First-principles data

| formula | symmetry | case | functional | result |
|---|---|---|---|---|
| Sc4As3Te | Cmmm, orthorhombic | Mo_Sc defect (next to 5 As and 1 Te), 1 of 16 replaced | r²SCAN | cell parameter a 7.888 Å; b 11.12 Å; c 3.905 Å; ⟨d⟩ from the doped site to its 6 NNs 2.726 Å; relative change in mean atomic volume -1.261 % |
| Pd7Au | Fm-3m | Zn substituting for Pd (next to 2 Au and 10 Pd), 1 in 28 | r²SCAN | cell parameter a 7.864 Å; ⟨d⟩ from the doped site to its 12 NNs 2.748 Å; relative change in mean atomic volume -0.356 % |
| IrCo4Al5 | P4/mmm, tetragonal | - | r²SCAN | cell parameter a 2.870 Å; c 14.25 Å; mass density 7.964 g/cc; mean nearest-neighbor separation 2.469 Å; smallest interatomic separation 2.455 Å |
| RbCuTe3 | C2/c, monoclinic | Zn_Cu defect, 1 of 6 replaced | r²SCAN | cell parameter a 7.988 Å; b 10.70 Å; c 7.956 Å; ⟨d⟩ from the doped site to its 5 NNs 2.750 Å; relative change in mean atomic volume 1.515 % |